| compound | symmetry | functional | result |
|---|---|---|---|
| Ba2Cu6P3 | P-62m | r2SCAN meta-GGA | colour CIELAB (L*) 70; colour CIELAB (a*) 4; colour CIELAB (b*) -4; colour CIELAB (C*) 6 |
| MnWO4 | P2/c | GW (G₀W₀@r2SCAN) | calculated band gap 3.16 eV |